Computed values

* CoZnO3 (space group R-3), +1% uniaxial strain along [0001]: PW91 net magnetization 0.20 μB per atom